crystal & case & functional & remark & lower limit of log10 of the uptake-rate ratio Ru(0001)/SiOCH at 150 °C & lower limit of log10 of the uptake-rate ratio Ru(0001)/SiOCH at 250 °C & lower limit of log10 of the uptake-rate ratio Ru(0001)/SiOCH at 350 °C & upper bound of log_10(r_Ru(0001)/r_SiOCH), r = uptake rate, at 150 °C & upper bound of log_10(r_Ru(0001)/r_SiOCH), r = uptake rate, at 250 °C & upper bound of log_10(r_Ru(0001)/r_SiOCH), r = uptake rate, at 350 °C \\
\hline
bare Ru(0001) surface versus a methylated amorphous SiO$_2$ surface used to model SiOCH, with 2.8 Si-CH$_3$ and 1.4 OH per nm² & initial uptake of (benzene)(1,3-cyclohexadiene)ruthenium after the inhibitor acetic acid (100 Pa; a layer with a one-molecule gap in each cell wherever it stays, which leaves SiOCH with none), precursor at 10 Pa & transition-state theory on rev-vdW-DF2//r2SCAN+rVV10 (no better than guessing on published processes) & this method missed its lab check on sticking probabilities; first steps on ideal surfaces, not a film's selectivity; one patch of a glass that a learned potential made; the limits are for a further step that takes 1 s or no time; the slab may have a lower form; this approach missed its lab check on selectivity; uptake on Ru(0001) is rough; uptake on SiOCH may be too low & -18.1 & -14.4 & -11.8 & -14.7 & -9.2 & -5.3 \\